With HSEsol, we obtain for AgScP2Se6 in P-31c an E_f of -0.65 eV per atom.
Calculations on Sc2H in P-3m1 with PBE yield an E_f of -0.27 eV per atom.
With r2SCAN+rVV10, we obtain for anti-K2NiF4-type K4OBr2 an E_f of -1.66 eV per atom.
Calculations on La2CuO4 in Cmce with r2SCAN+rVV10 yield an E_f of -2.91 eV per atom.
Calculations on CsZn4As3 in P4/mmm with HSE06 yield an E_f of -0.40 eV per atom.
Calculations on BaPbLaFeO6 in P1 with r2SCAN+U yield an E_f of -2.37 eV per atom.
Calculations on Rh2PbP2 in I4/mmm with r²SCAN yield an E_f of -0.46 eV per atom.
Calculations on CsSrCd4 in Imm2 with r²SCAN yield an E_f of -0.14 eV per atom.